GGA-PBE run on YScPt in Pnma, element: Sc finished: Vzz(Sc) = 1.32 10²¹ V/m², Sc quadrupolar asymmetry parameter ηQ = 0.63, ⁴⁵Sc quadrupolar coupling constant CQ = 7.02 MHz, highest ⁴⁵Sc NQR frequency = 1.44 MHz